First-principles data

With PBEsol, we obtain for intermetallic W$_2$MoPt [R$\bar{3}$m, rhombohedral] a calculated energy gap of 0.00 eV. With OFR2, we obtain for intermetallic AuIn$_2$ [Fm$\bar{3}$m, cubic] (strained +1.8% in shear between [001] and [110]) (remark: doubtful: the k-mesh, or the interpolation on it, may be too coarse) a density of states within about 0.2 eV of the Fermi energy of 0.344 states/eV per atom and a Fermi-surface average of v$_F$ of 11.46 10⁵ m/s. With PBEsol, we obtain for Cu4In2Sn [R-3m] (at 3 GPa) a density of states within about 0.2 eV of the Fermi energy of 0.336 states/eV per atom. Calculations on Nb$_2$WS$_3$Se$_3$ [P3m1, trigonal] with rev-vdW-DF2 yield an enthalpy of formation of -0.83 eV atom⁻¹.